First-principles data

| crystal | case | theory | remark | result |
|---|---|---|---|---|
| amorphous InGaZnO₄ (a-InGaZnO₄) | O atom (bonded to 1 In, 1 Ga and 1 Zn; to 2 In, 1 Ga and 1 Zn without the defect; 2.68 Å from the defect) at interstitial H (charge -1; as a hydroxyl; nearest metals In at 2.5 Å, Ga at 2.6 Å, Ga at 2.7 Å, In at 2.8 Å and Ga at 2.9 Å) | HSE06 on r2SCAN geometries | such values missed their lab check; a learned potential made the glass; metals trap two of the electrons, and in HSE06 such forms are almost never as stable as charge +1 | C_Q (e²qQ/h) of ¹⁷O 3.82 MHz |
| splitting of the Si-H bond of the SiGe model compound Si(GeH₃)₃-H by the F⁻ anion in water | 3 further explicit waters, etchant at 1 mol/L, associative path | ωB97M-V/C-PCM//B3LYP-D4 | this method missed its lab check | largest free energy barrier at 25 °C measured from the reactants or any preceding minimum 124.8 kJ mol⁻¹; lg(k/s⁻¹) per bond from Eyring theory at 25 °C and c(etchant) = 1 mol/L -9.1 |
| Rh in place of one Ni atom 4.0 Å below the Ni/Si-terminated NiSi(111) surface | axes b < a < c | rev-vdW-DF2 | this method missed its lab check on pure metals | substitution energy ΔE_sub (Rh source: solid Rh, Ni sink: bulk ferromagnetic Ni) -0.44 eV |
| a-In-Ga-Zn-O (In:Ga:Zn = 1:2:1) containing an H_i defect | charge -1, with H bonded to Ga at 1.70 Å, In at 2.15 Å, In at 2.21 Å, and 2.41 Å from the nearest O | r²SCAN | a learned potential made the glass; this method's wavenumbers just missed their lab check | highest harmonic wavenumber of H 1445 cm⁻¹; q_Bader(H) -0.51 e |
| the gas-phase abstraction Ir(EtCp)(cod) + OH → Ir(cyclo[C(CHCH3)CHCHCHCH])(cod) + H2O | cod: 1,5-cyclooctadiene | PW6B95-D3(BJ)//ωB97X-D3(BJ) | the same calculation in ωB97M-V missed its lab check on transition metals' reaction enthalpies | enthalpy change from reactants to products at 298 K -121.0 kJ mol⁻¹ |
| amorphous multicomponent oxide with In, Ga and Zn cations in a mole ratio of 1:1:2 | O atom (neighbours Zn at 2.00 Å (which has 4 O), In at 2.17 Å (5 O), In at 2.27 Å (5 O), In at 2.28 Å (5 O); 2.82 Å from the defect) at an O vacancy (charge +2; the missing O was bonded to 1 In, 1 Ga and 2 Zn; nearest metals Zn at 1.8 Å, In at 2.3 Å, Zn at 2.5 Å, Zn at 3.0 Å and Ga at 3.1 Å) | LAK with a full core hole on r2SCAN geometries | such values missed their lab check; a learned potential made the glass; includes a lasting rearrangement of the glass | oxygen K-edge absorption threshold shift ΔE relative to the same atom in the absence of the defect -0.08 eV; O K-edge NEXAFS centroid shift referenced to the same atom without the defect -0.02 eV |
| α-cristobalite SiO₂(101) with 4.9 single Si-OH groups per nm² | reaction O-AlMe(OiPr)* + O3 → O-Al(OiPr)(OOOMe)* (oxidant's insertion; following O-H* + AlMe2(OiPr) → O-AlMe(OiPr)* + CH4; the grafted Al is bonded to one O and one OH of the surface), 1.63 nm² cell | r2SCAN+rVV10 | - | length of the newly formed Al-O bond in the product 1.79 angstrom; length of the newly formed C-O bond in the product 1.42 angstrom |
| Co impurity at the hcp Ru (10-11)[1-210] symmetric tilt GB | substituting for Ru, 2.53 solute atoms per nm² | r²SCAN | - | shortest Co-Ru contact 2.49 angstrom; net Bader charge of the Co solute atom 0.14 e; additional expansion perpendicular to the boundary plane vs. the clean boundary -0.05 angstrom |
| polar orthorhombic (Pca21) ZrO2 with Sc on 6.25% of the cation sites and compensating vacancies on 1.56% of the O sites | (111) film at -2% biaxial strain, one quasi-random Zr30Sc2O63 cell | GGA-PBEsol | not checked against measurements | cell parameter a 5.198 angstrom; lattice parameter b 5.011 angstrom; lattice parameter c 5.059 angstrom |
| WOCl₃(ads) on W(110) | - | optB88-vdW//rev-vdW-DF2 | the same calculation in rev-vdW-DF2 missed its lab check | surface binding energy of the adsorbate, E_b (negative if bound) -5.01 eV; formation energy (reference phases: W(s), HCl(g), H₂O(g), H₂(g)) -5.59 eV |
| GaN(0001), with three Cl for every four top Ga atoms | etch step *GaCl2 + *N + HF(g) + HF(g) → *GaCl2-F + *N-H + HF(g) (HF splitting its H-F bond over GaCl2 and N, with a second HF as the proton's relay), 1.05 nm² cell | ωB97M-V//r2SCAN+rVV10 | not checked against measurements; the polar slab has an unscreened field | E_coads of both molecules before reaction (negative if bound) -0.97 eV |
| V_O in amorphous In-Ga-O (In:Ga = 1:5 at. ratio) | 180-atom sample no. 2 | HISS + transition-state theory with r2SCAN prefactors | a learned potential made the glass; not checked against measurements | activation energy of the defect diffusion coefficient, charge +2, 100–400 °C 1.56 eV; log10 of the diffusion pre-exponential factor D_0 in cm²/s, charge state +2, 100 to 400 °C -2.1 |
| monoclinic HfO₂ | P dopant on a Hf site, charge +1 | r²SCAN | - | Bader partial charge q on one oxygen atom lying 1.5 Å from the defect center -1.49 e; mean Bader charge per atom for 3 O atoms lying 1.6 Å from the defect center -1.48 e; Bader partial charge q on one oxygen atom lying 2.9 Å from the defect center -1.28 e; Bader partial charge q on one hafnium atom lying 3.0 Å from the defect center 2.63 e; mean Bader charge per atom for 2 O atoms lying 3.0 Å from the defect center -1.29 e; Bader partial charge q on one oxygen atom lying 3.2 Å from the defect center -1.36 e |
| one adsorbed H atom on an Cu(100) substrate | - | RPBE | the same calculation in r2SCAN+rVV10 missed its lab check on barriers | E_a for hopping along the fast-diffusion direction 0.083 eV |
| a Ge dangling bond (backed by two Ge and one O) near the interface of GeO2 on Ge(001) | 0.9 Å into the Ge from interface 1, total charge 0, reaction: Ge-H + H′2 → Ge-H′ + HH′ | r²SCAN | one path at one site in one model; an end point may not be fully relaxed; the path dips below its end; not checked against measurements | ΔE = E_final − E_initial -0.19 eV |
| gas-phase electron-impact dissociative ionization PdO + e⁻ → Pd⁺ + O + 2e⁻ | - | CCSD(T)//ωB97X-D3(BJ) | not checked against measurements; includes a large, rough spin-orbit shift | minimum energy thermochemically required for the reaction at 0 K 10.54 eV |
| symmetric Σ17 (530)[001] tilt boundary in bcc Mo with Si atoms at the interface | substituting for Mo, 1.15 solute atoms per nm² | PBEsol + Landauer transport | the same calculation in r2SCAN missed its lab check on pure metals' clean boundaries; the solute changed the boundary's structure; may not be converged | excess specific resistance relative to the clean boundary 0.010 fΩ m²; resistance-area product 0.821 fΩ m²; mean electron reflection probability 50.4 %; area-normalized Landauer conductance 0.6137 ×10¹⁵ S/m² |
| aqueous cleavage of the Si-N bond of Si(OH)3-NH2 (a cluster model of silicon nitride) by water (helped by acetic acid) | 3 further explicit waters, etchant at 1 mol/L, associative path | r2SCAN-D4/SMD//B3LYP-D4 | this method missed its lab check | Gibbs free energy of the reactant complex relative to the separated reactants at 25 °C -7.5 kJ mol⁻¹; G(TS1) − G(separated reactants) for Si–O bond formation with H transfer at 25 °C 6.7 kJ mol⁻¹; ΔG of the adduct intermediate with respect to the separate reactants at 25 °C -18.9 kJ mol⁻¹; G(TS2) − G(separated reactants) for the Si–N bond-breaking step at 25 °C -4.3 kJ mol⁻¹; ΔG_PC relative to isolated reactants (T = 25 °C) -68.5 kJ mol⁻¹ |
| Si-H scission by HF (aq., SiH(GeH₃)F-H cluster for SiGe) | 3 further explicit waters, etchant at 1 mol/L, associative path | ωB97M-V/SMD//B3LYP-D4 | this method missed its lab check | largest free energy barrier at 25 °C measured from the reactants or any preceding minimum 63.3 kJ mol⁻¹; lg(k/s⁻¹) per bond from Eyring theory at 25 °C and c(etchant) = 1 mol/L 1.7; log k_2 (Eyring, per bond, k_2 in M⁻¹ s⁻¹, 25 °C, infinite dilution) 1.7 |
| H-terminated Si(100)-(2×1), one H per dimer atom | etch step (*Si)2(*SiH)GeF + HF(g) + H2O(g) → (*Si)(*SiH)GeF2 + *SiH + H2O(g) (HF breaking the Ge-Si back bond, with H2O as the proton's relay; Ge in place of the reacting Si atom), 1.18 nm² cell | HSE06-D3(BJ)//r2SCAN+rVV10 | not checked against measurements | E_coads of both molecules before reaction (negative if bound) -0.95 eV; reaction energy at infinite separation of both reactants and products 0.17 eV; reaction energy from the separated reactants to the adsorbed products, before desorption -0.25 eV; energy change on desorption of the gaseous product 0.42 eV |
| HCl adsorbed on bare TiC(100) | coverage 0.82 per nm², reacted: split into Cl (on Ti) and H (on C), 1 Cl-H bond opened | RPBE | the same calculation in r2SCAN+rVV10 missed its lab check | reactive adsorption energy E_ads vs. gas-phase adsorbate (more negative = stronger binding) -1.17 eV |
| B3 (zinc blende) Al₀.₆₇Sc₀.₃₃N with compensating vacancy fractions of 2.08% on the cation site and 2.08% on the N site | stress-free, one quasi-random Al31Sc16N47 cell | GGA-PBEsol | - | cell parameter a 4.540 angstrom |
| otherwise H-terminated 4H-SiC(000-1) | reaction NH2* → NH* + H* (decomposition of an adsorbed fragment; the group's H moves to a surface C atom that is two bonds from its site) at two neighbouring top atoms (C-NH2 and bare C), 0.98 nm² cell | r2SCAN+rVV10 | not checked against measurements | energy of the products relative to the reactants -0.37 eV |
| amorphous In-Ga-O with In:Ga = 2:1 | O atom (bonded to 3 In and 1 Ga; 2.99 Å from the defect) at an O vacancy (charge 0; the missing O was bonded to 4 In; nearest metals In at 1.9 Å, In at 2.1 Å, In at 2.2 Å, In at 2.6 Å and In at 3.6 Å) | LAK on r2SCAN geometries | such values missed their lab check; a learned potential made the glass; it may ionize in a larger cell | C_Q (e²qQ/h) of ¹⁷O 1.98 MHz |
| amorphous multicomponent oxide with In, Ga and Zn cations in a mole ratio of 2:1:2 | Zn atom (bonded to 4 O at 1.97 to 2.00 Å), defect-free, quenched sample 1 | LAK on r2SCAN geometries | such values missed their lab check; a learned potential made the glass | ⁶⁷Zn C_Q 16.2 MHz |
| Cu₂O(100) with 5.6 bridging OH/nm² (model of native copper oxide) | reaction C6H6N* + H2 → aniline + H* at a full inhibitor layer of aniline (bound by aniline + OH* → C6H6N* + H2O; 4.2 per nm²), 1.43 nm² cell, gas at 10 Pa | transition-state theory on optB88-vdW//r2SCAN+rVV10 | r2SCAN+rVV10 missed its lab check on layers' densities and losses; a higher saddle may lie on the way; a lower path may exist | common logarithm of the rate coefficient for the reverse process (per second) at 250 °C 3.9; log10 of the reaction probability at 250 °C -17.1 |
| wet-etch step in which aqueous F⁻ breaks the SiHF-Si bond on a Si(100)-like edge of the H-capped Si10 cage | 3 further explicit waters, etchant at 1 mol/L, associative path | ωB97M-V/SMD//B3LYP-D4 | this method missed its lab check; no saddle was found, so a constrained structure stands in for it | electronic energy of TS1 (Si–F bond formation) relative to the isolated reactants -30.5 kJ mol⁻¹; electronic energy at the second saddle point (breaking Si···Si bond) with the separated reactants taken as zero -30.6 kJ mol⁻¹ |
| amorphous multicomponent oxide with In, Ga and Zn cations in a mole ratio of 1:3:2 | O atom (bonded to 1 In and 2 Ga; to 1 In, 1 Ga and 1 Zn without the defect; 2.31 Å from the defect) at an O vacancy (charge +2; the missing O was bonded to 1 In and 2 Ga; nearest metals Ga at 2.2 Å, In at 2.6 Å, Ga at 3.0 Å, Zn at 3.4 Å and In at 3.5 Å) | LAK on r2SCAN geometries | such values missed their lab check; a learned potential made the glass; includes a lasting rearrangement of the glass | C_Q (e²qQ/h) of ¹⁷O 5.04 MHz |
| amorphous Si3N4 with 4.3 F and 4.3 NH per nm² | etch step (*N)3SiF + HCl(g) → (*N)2SiClF + *NH (HCl breaking the Si-N back bond), at the Si that starts bonded to F at 1.58, N at 1.73, N at 1.77 and N at 1.80 Å, whose 1.77 Å bond breaks, 1.16 nm² cell | r2SCAN+rVV10 | not checked against measurements; its edge-sharing tetrahedra may be unusually reactive; one patch of a glass that a learned potential made; one site of one small amorphous model; the surface is metastable, as it has a lower form | reaction energy ΔE_r (product relative to isolated reactants) 0.03 eV |
| AuCu3-type LaTl₃ | r2SCAN structure | HSE | - | v_F (Fermi-surface average) 9.77 ×10⁵ m/s |
| hydroxylated monoclinic ZrO2(-111), with 4.5 bridging OH per nm² | reaction O-H* + Ru(tmm)(CO)3 → O-Ru(CO)3(tmm·H)* (Ru(tmm)(CO)3 = tricarbonyl(trimethylenemethane)ruthenium), 1.33 nm² cell | ωB97M-V//r2SCAN+rVV10 | r2SCAN+rVV10 missed its lab check on barriers; a lower path may exist | activation barrier relative to the adsorbed state 1.27 eV; apparent barrier (transition state vs. separated reactants) 0.44 eV |
| [Cu(C₂H₄N₄)(H₂O)₂]⁺ cation in water | T-shaped, singlet, ligand bound by 1 ring N, protonated at ring N; ligand, in any protonation state: 3-amino-1,2,4-triazole | B3LYP-D4/C-PCM with no outer waters | - | r(O–H) for the most positive H 0.971 angstrom; vibrational zero-point energy 331.5 kJ mol⁻¹; co-ordination number of the copper centre 3 |